## amorphous InGaZnO4, O atom (bonded to 1 In, 1 Ga and 2 Zn; 3.36 Å from the defect) at interstitial H (charge -1; as a hydroxyl; nearest metals Zn at 2.2 Å, Zn at 2.3 Å, Ga at 2.4 Å, In at 2.7 Å and In at 3.0 Å)
HSE06 on r²SCAN geometries results
remark: such values missed their lab check; a learned potential made the glass; it may ionize in a larger cell; metals trap two of the electrons, and in HSE06 such forms are almost never as stable as charge +1; includes a lasting rearrangement of the glass; the sign means little, as η is near 1
nuclear quadrupole coupling constant C_Q of ¹⁷O: -2.40 MHz